Simulation summary

compound & case & method & remark & result \\
\hline
amorphous Si3N4, surface groups: 4.3 NH2/nm² + 4.3 NH/nm² & bis(acetylacetonato)dioxomolybdenum adsorbed on a full inhibitor layer of acetylacetone (enol) (bound by Hacac + NH2* → C5H7O2* + NH3; 3.4 per nm²), slab cell with a surface area of 1.16 nm² & transition-state theory on HSE06-D3(BJ)//r2SCAN+rVV10 & not checked against measurements; crowded by its periodic images; one patch of a glass that a learned potential made; the slab has a lower form; with estimated vibrations & Arrhenius activation energy for molecular desorption (250 °C) 0.99 eV; log10 of the rate constant for non-dissociative desorption in s⁻¹ at 150 °C 6.7; log10 of the rate constant for non-dissociative desorption in s⁻¹ at 250 °C 9.0; log10 of the rate constant for non-dissociative desorption in s⁻¹ at 350 °C 10.5 \\
amorphous Al2O3 surface with an OH density of 7.2 nm⁻² & Mo(C6H6)2 adsorbed on a full inhibitor layer of acetylacetone (enol) (bound by Hacac + OH* → C5H7O2* + H2O; 3.6 per nm²), less one molecule per cell,, slab cell with a surface area of 1.11 nm² & transition-state theory on r2SCAN+rVV10 & not checked against measurements; a structure isn't fully relaxed; one patch of a glass that a learned potential made; the slab has a lower form; with estimated vibrations & Arrhenius activation energy for molecular desorption (250 °C) 0.43 eV; base-10 logarithm of the Arrhenius A factor for non-dissociative desorption in s⁻¹ at 250 °C 16.4; log10 of the rate constant for non-dissociative desorption in s⁻¹ at 150 °C 11.3; log10 of the rate constant for non-dissociative desorption in s⁻¹ at 250 °C 12.3; log10 of the rate constant for non-dissociative desorption in s⁻¹ at 350 °C 12.9 \\